DD-PBE0 on HSE06 geometries gives Re replacing Sn in tetragonal rutile SnO2 (charge +2, spin 1/2, about D2h symmetry, nucleus: O with 1 Re at 1.94 Å and 2 Sn at 2.14 to 2.17 Å, 1.94 Å from the atom with the most spin, mean of 4 alike) an isotropic ¹⁷O HFCC of -0.53 MHz, a ¹⁷O dipolar hyperfine coupling T (A∥ = a_iso + 2T) of -5.81 MHz, an eQV_zz/h at the ¹⁷O nucleus of 3.43 MHz and a Voronoi spin population of the atom of 0.035 electrons.
transition-state theory with Eckart tunneling on r2SCAN-D4//ωB97X-D3(BJ) gives the protolytic elimination of HF from RuF5 + CH3OH to form Ru(CH3O)F4 in the gas phase (remark: the same calculation in ωB97M-V missed its lab check on rates; in ωB97M-V at 300 °C it's limited by collisions, so only an upper bound; overstated, as the saddle lies below the reactants) a log10 of the bimolecular rate constant in cm³/(molecule·s) at 100 °C (high-pressure limit) of -9.4, a log10 of the bimolecular rate constant in cm³/(molecule·s) at 200 °C (high-pressure limit) of -9.3, a log10 of the bimolecular rate constant in cm³/(molecule·s) at 300 °C (high-pressure limit) of -9.3 and a log10 of the bimolecular rate constant in cm³/(molecule·s) at 400 °C (high-pressure limit) of -9.2.
RPBE//rev-vdW-DF2 predicts that the reaction CH3OH* → CH3O* + H* on Ir(211) precovered with 1.6 acac per nm² (1.82 nm² cell, acac: acetylacetonate) (remark: not checked against measurements; the layer has a lower arrangement that the search missed; the search may have missed a lower arrangement of the layer) has a reaction energy relative to isolated adsorbed species, without coadsorbate interactions of -0.56 eV.
dielectric-dependent range-separated hybrid r2SCAN gives an adatom of Se on free-standing monolayer SnSe (puckered) (remark: one charge is never the lowest in HSE06 (negative U); a charge is only barely stable; such values missed their lab check) a (2+/1+) CTL above the VBM of 0.21 eV, a (2+/1+) CTL below the CBM of 1.98 eV and a position of the +2/+1 defect transition level relative to E_vac of -4.87 eV.
HSE06 gives the Ti–S complex (Ti_Hf–S_O) in monoclinic HfO2 (space group P21/c) (in its lowest form at each charge) (remark: the supercell may bias an open shell's anisotropy; not checked against measurements) a formation energy relative to the unstrained crystal at -1.5% hydrostatic volume strain, charge -2, Fermi energy at the valence band edge of 112 meV, a formation energy relative to the unstrained crystal at +1.5% hydrostatic volume strain, charge -2, Fermi energy at the valence band edge of -103 meV, a change in defect formation energy at -2% biaxial strain in the (001) plane for charge state -2, with the Fermi level at the VBM of 737 meV, a change in defect formation energy at +2% biaxial strain in the (001) plane for charge state -2, with the Fermi level at the VBM of -636 meV, a formation energy change ΔE_form at the VBM for defect charge -2 (uniaxial stress ∥ [100], -1% strain) of 93 meV and a formation energy change ΔE_form at the VBM for defect charge -2 (uniaxial stress ∥ [100], +1% strain) of -97 meV.
r2SCAN gives an O atom (bonded to 3 Ga; 3.06 Å from the defect) at interstitial H (charge -1; as a hydroxyl; nearest metals Ga at 2.5 Å, Zn at 2.5 Å, Zn at 2.5 Å, Zn at 2.6 Å and Ga at 2.7 Å) in a-Ga-Zn-O (cation ratio Ga:Zn = 2:1) (remark: not checked against measurements; a learned potential made the glass; metals trap two of the electrons; includes a lasting rearrangement of the glass; without the cell's charged background, about 0.2 eV higher per unit of positive charge; with the core hole its sign may differ) an O 1s binding energy shift in the initial-state approximation, relative to the O mean in the pristine film of -0.13 eV and an initial-state O 1s core-level shift (CLS) from the same atom's binding energy in the pristine structure of -0.14 eV.
rev-vdW-DF2 gives CH3CH2I* → CH3CHI* + H* on Ru(0001) precovered with 2.9 tmm nm⁻² (1.02 nm² cell, tmm: trimethylenemethane) (remark: this method missed its lab check on clean surfaces' barriers; it binds differently on the clean surface; the clean surface's value is doubtful; further bonds break past the saddle) a transition-state energy relative to that on the clean surface, both referenced to the gas phase of 2.28 eV.
PBE0-D3(BJ)/SMD//B3LYP-D4 gives aqueous-phase Ge–O bond cleavage by H2O in the Ge(OH)3-OSiH3 model cluster for the oxide of SiGe (4 further explicit waters, in pure water, associative path) (remark: this method missed its lab check; the change with temperature is unreliable) a log₁₀(k_TST/s⁻¹) per bond (pure H₂O, 80 °C) of 3.7 and a log₁₀(k_TST/s⁻¹) per bond (pure H₂O, 160 °C) of 3.2.
PBEsol ΔSCF on r2SCAN+rVV10 geometries gives a C atom (in C7H20NSi, which has no bond to the surface; bonded to 3 H and C; 2.3 Å above the adsorbate-free surface's top heavy atom) of reacted SiMe3(NEt2) (turned into C7H20NSi (with H from the slab, with no bond to the surface)) on (001)-oriented anatase TiO2 after surface hydroxylation (4.7 × 10¹⁴ terminal OH groups/cm²) (coverage 0.78 per nm²) (remark: its lab check passed, but had no case like this; the real surface's full reconstruction is left out; other products may be lower) a C 1s binding energy (referenced to the vacuum level of the adsorbate-free surface, calibrated to one measured line) of 290.71 eV.
PBEsol ΔSCF on r2SCAN+rVV10 geometries predicts that a surface Ga atom (bonded to 5 O, and to C of the adsorbate; 1.6 Å below the adsorbate-free surface's top heavy atom) beside the adsorbed product of the step O-GaMe2* → O-Ga(CH2)* + CH4 (earlier: GaMe3 binds at O-H and loses Me as CH4) on OH-covered β-Ga2O3(010) (terminal hydroxyl density 5.8 nm⁻², bridging hydroxyl density 5.8 nm⁻²) (coverage 0.73 per nm²) (remark: its lab check passed, but had no case like this; the product may have lower forms) has a Ga 2p3/2 binding energy shift relative to the substrate peak of -0.29 eV.
HSE06 predicts that In replacing Zn in ordered Mg0.5Zn0.5Se (space group P-4m2) (an ordered alloy, with the pure elements as reservoirs) (remark: a lower state may be missing; not checked against measurements) has a formation energy ΔE_f with the Fermi level at the center of the bandgap of 0.44 eV, a lowest-formation-energy charge state at midgap of 1 e and a formation energy E_f of the defect with charge +1 for a Fermi level at the top of the valence band of -1.03 eV.
LAK on r2SCAN geometries predicts that an O atom (bonded to 2 Ga and 1 Zn; 3.37 Å from the defect) at an O vacancy (charge 0; the missing O was bonded to 1 Ga and 3 Zn; nearest metals Zn at 1.7 Å, Zn at 1.8 Å, Zn at 1.9 Å, Ga at 3.0 Å and Zn at 3.2 Å) in a-Ga-Zn-O (cation ratio Ga:Zn = 1:2) (remark: such values missed their lab check; a learned potential made the glass; includes a lasting rearrangement of the glass) has an oxygen-17 quadrupolar coupling C_Q of 4.35 MHz.
HSE06 predicts that interstitial H close to the a-SiO2/(010)-oriented β-Ga2O3 interface (1.6 Å into the amorphous SiO2 from interface 2, bonded to 1 O at charge +1, bonded to 1 Ga at charge -1) (remark: one site in one model; includes a wider rearrangement of the stack; the H stays a proton, with its electrons on the stack's own atoms; its depth differs with its charge; this method missed its lab check) has an effective Hubbard correlation energy U of the defect at charge 0 of -2.02 eV.
r2SCAN gives Ag-for-Cu substitution at the (211) twin boundary in θ-CuAl2 (substituting for Cu 3.1 Å from the boundary plane, one solute atom per 0.74 nm²) (remark: not checked against measurements) a solute segregation energy, referenced to a substitutional site in bulk CuAl2 (negative values favour segregation) of 0.08 eV.
harmonic transition-state theory on RPBE//rev-vdW-DF2 predicts that H abstraction from N2H4* to give NH2NH* and H* on Mo(321) bearing 1.2 PhEt per nm² (1.67 nm² cell, PhEt: ethylbenzene) has a log10 k_f(200 °C) in s⁻¹ of 8.4, a log10 k_f(300 °C) in s⁻¹ of 9.2, a log10 k_f(400 °C) in s⁻¹ of 9.8 and a log10 of the reverse rate coefficient in s⁻¹ per surface site at 300 °C, for unit coverages of the reacting species of -1.1.
transition-state theory on r2SCAN+rVV10 predicts that the reaction B-O-H* + GaMe3 → B-O-GaMe2* + CH4 (next cycle's ligand exchange; following O-H* + BCl3 → O-BCl2* + HCl and then O-BCl2* + H2O → O-BCl(OH)* + HCl and then O-BCl(OH)* + H2O → O-B(OH)2* + HCl; the grafted B is bonded to one O of the surface) on α-cristobalite SiO2(101) with 4.9 single silanols per nm² (1.63 nm² cell) (remark: this method missed its lab check on barriers) has a log10 of the rate constant (s⁻¹) for reaction from the adsorbed state at 300 °C of 5.3 and a log10 of the rate constant (s⁻¹) for reaction from the adsorbed state at 400 °C of 6.4.
harmonic transition-state theory on RPBE//rev-vdW-DF2 gives the elementary step Ta(NH2)I5* → Ta(NH2)I4* + I* on the N-terminated (10-11) surface of ε-phase TaN (remark: no saddle, as the path falls straight to the products) a log10 k_f(200 °C) in s⁻¹ of 12.3, a log10 k_f(300 °C) in s⁻¹ of 12.3, a log10 k_f(400 °C) in s⁻¹ of 12.3 and a log10 of the reverse rate coefficient in s⁻¹ per surface site at 300 °C, for unit coverages of the reacting species of -12.8.
ωB97M-V//ωB97X-D3(BJ) predicts that the gas-phase dissociative electron attachment e⁻ + Co(CO)2(NO)(NCMe) → Co(CO)2(NCMe) + NO⁻ (NCMe: acetonitrile) (remark: not checked against measurements; spin-contaminated) has a thermochemical threshold at 0 K of 1.34 eV.
RPBE//rev-vdW-DF2 gives Ni(CH3NC(CH3)NCH2)(Me-amd) adsorbed on Al-terminated Ni2Al3(10-11) (Me-amd: N,N'-dimethylacetamidinate) (remark: the same calculation in rev-vdW-DF2 missed its lab check) a formation energy relative to Ni(s), CH4(g), NH3(g) and H2(g) of 8.76 eV.
PBEsol on HSE06 geometries predicts that Sc on Hf's site next to a vacancy of O in HfZrO4 (space group Pc) (polar orthorhombic phase, Hf and Zr in alternate (001) planes, charge 0, spin 1/2, on the O site with 2 Hf and 1 Zr at a mean 2.11 Å, about C1 symmetry, nucleus: Zr with 7 O at 2.04 to 2.28 Å, 3.54 Å from the atom with the most spin) (remark: the isotropic part is numerically unsure by about 3 MHz; the isotropic part lacks core polarization) has an a_iso(⁹¹Zr) of -12.8 MHz.
TASK on r2SCAN geometries predicts that InAlP2 (P-4m2) with Ge on 1.56% of the P sites (3.4×10²⁰ cm⁻³) (ordered alloy, periodic array of neutral dopants, at the undoped r2SCAN lattice, no spin-orbit coupling) (remark: not checked against measurements; one dopant per cell can't show mixed charge states) has a ratio of free-carrier concentration in the host bands to dopant concentration of 0.00.
r2SCAN gives the vacancy–S complex (V_C–S_C) in 4H-SiC (on the hexagonal site of C and the quasi-cubic site of C, net spin 0 μB at charge +2 and 1 μB at charge +1) (remark: such energies were too low in their lab check) a photon energy of vertical emission on electron capture at charge +2, if radiative of 0.83 eV, a vertical absorption energy for exciting an electron from the defect at charge +1 to the conduction band of 2.14 eV, a vertical emission energy for recombination of a valence band hole with the defect in charge state +1 of 0.47 eV and an E_opt (vertical), hole photoionization to the valence band from charge +2 of 1.78 eV.
HSE06 ΔSCF on r2SCAN+rVV10 geometries predicts that a Mo atom (in F6Mo; bonded to 6 F, and to Ge of the surface) of reacted MoF6 (split into F5Mo (on Ge) and F (on Si)) on (100) surface of Si0.5Ge0.5 with each dimer capped by OH at silicon and H at germanium, the groups alternating sides along the row (coverage 0.82 per nm²) (remark: not checked against measurements; one random arrangement of the alloy; other products may be lower; less sure, as electrons probably drifted into a level that the hole pulls down; functionals disagree widely; less sure for a transition metal in a compound) has a XPS chemical shift of Mo 3d5/2 vs. Mo bonded to 6 F in MoF6(g) of -7.88 eV.
PBEsol on HSE06 geometries predicts that the Sc–Sc complex (Sc_Mg–Sc_Mg) in rock-salt MgO (charge 0, spin 1, about D2h symmetry, nucleus: O with 5 Mg at 2.06 to 2.13 Å and 1 Sc at 2.17 Å, 2.17 Å from the atom with the most spin, mean of 4 alike) has an isotropic ¹⁷O HFCC of -3.59 MHz, a ¹⁷O dipolar hyperfine coupling T (A∥ = a_iso + 2T) of -1.45 MHz, an eQV_zz/h at the ¹⁷O nucleus of -0.64 MHz and a Voronoi spin population of the atom of 0.031 electrons.
rev-vdW-DF2 predicts that the surface reaction SiH2I2* → SiH2I* + I* on silicon-terminated tetragonal WSi2(112) precovered with 4.0 N(CH3)2/nm² (1.24 nm² cell) (remark: this method missed its lab check on clean surfaces' barriers; the barrier may be too high, as the path starts above the reactants' lowest state; the saddle has no imaginary mode on a rigid slab; the layer rearranges into a higher form than its reference, and a lower one may exist; it binds differently on the clean surface) has a transition-state energy relative to that on the clean surface, both referenced to the gas phase of 0.91 eV.
r2SCAN+rVV10 predicts that the reaction OH* + NH3 → NH2* + H2O (surface group's replacement) on InGaZnO4 (amorphous, OH coverage 6.9 nm⁻²) (1.16 nm² cell) (remark: not checked against measurements; a higher saddle may lie on the way; one patch of a glass that a learned potential made; the barrier may be largely the molecule's release from another site) has an activation energy from the adsorbed state of 0.76 eV, an energy of the transition state with respect to the infinitely separated reactants of -0.30 eV, an E_a,rev (from adsorbed products) of 0.55 eV and an overall kinetic barrier (largest E_later − E_earlier over all pairs of states, counting desorption) of 1.36 eV.
HSE06 at r2SCAN's lattice gives C on N's site next to Si on Al's site in wurtzite AlN (space group P63mc) (charge +1, Cs symmetry) a carbon–silicon bond distance in the defect center of 1.825 Å and an interatomic distance d_Si–N from the defect Si, averaged over 3 adjacent N atoms of 1.780 Å.
G0W0@ωB97X-D3(BJ)//ωB97X-D3(BJ) predicts that gaseous SiMe3 (name: trimethylsilyl radical) (remark: not checked against measurements) has an E_B of occupied level 7 (numbered from the HOMO, degenerate levels grouped) of 15.7 eV, an E_B of occupied level 8 (numbered from the HOMO, degenerate levels grouped) of 22.1 eV and an E_B of occupied level 9 (numbered from the HOMO, degenerate levels grouped) of 22.9 eV.
r2SCAN predicts that Mg on Ga's site next to Si on As's site in zinc-blende GaAs (space group F-43m) (charge 0) (remark: such values missed their lab check, which had only other elements; one k-point can split like atoms by about 0.3 eV) has a Ga 2p ΔBE (initial state, defective minus perfect crystal, 3-atom average at 3.0 Å from the defect center) of -0.31 eV, a Ga 2p ΔBE (initial state, defective minus perfect crystal, 2-atom average at 4.3 Å from the defect center) of -0.14 eV and a Ga 2p ΔBE (initial state, defective minus perfect crystal, 3-atom average at 5.2 Å from the defect center) of -0.03 eV.
r2SCAN gives a Si dangling bond (backed by three O) with B in place of the Si near the interface of SiO2 on Si(001) (model 2) (2.6 Å into the amorphous SiO2 from interface 1) (remark: one site in one model; shallow levels aren't counted) a stable charge state throughout the Si band gap of 0.00 e.
PBE0-D3(BJ)/SMD//B3LYP-D4 predicts that Si-Ge bond breaking by F⁻(aq) in SiGe modeled as a SiH2(GeH3)-GeH3 cluster (2 further explicit waters, etchant at 1 mol/L, an alternative to the lowest path found, associative path) (remark: this method missed its lab check; rough, as a constrained structure stands in for a saddle; ωB97M-V's barriers for Ge and SiGe are far above those from measured etch rates) has a Gibbs energy of activation at 25 °C taken as the largest increase from the reactants or any preceding minimum of 74.1 kJ mol⁻¹.
ωB97M-V/C-PCM//B3LYP-D4 predicts that the breaking of the Y-O bond in a cluster model of Y2O3, YF2(H2O)-OY(OH)2(H2O), by aqueous H2O2 along a pathway that preserves the latter's O-O bond (3 further explicit waters, etchant at 1 mol/L, a path on which the metal first binds the new group) (remark: this method missed its lab check; includes the metal's uptake of water; the metal may hold too few waters; forms with a further bridge, which can be much lower, were left out) has a ΔG of the reactant complex vs. separated reactants (25 °C) of -115.8 kJ mol⁻¹, a Gibbs energy of activation Δ‡G for TS1 measured from the isolated reactants (formation of the Y-O bond, 25 °C) of -119.8 kJ mol⁻¹, a relative Gibbs energy of intermediate 1 (bond intact, new group other than H2O on the metal center, 25 °C, separated reactants = 0) of -140.3 kJ mol⁻¹, a second-intermediate free energy referenced to the free reactants (bond not yet broken, entering group other than water bonded to the metal, 25 °C) of -149.2 kJ mol⁻¹, a G(INT3) − G(separated reactants) at 25 °C with the bond intact and a new non-water group bound to the metal of -147.1 kJ mol⁻¹ and a TS4 Gibbs energy ΔG referenced to the separate reactants at 25 °C (Y–O bond rupture) of -90.8 kJ mol⁻¹.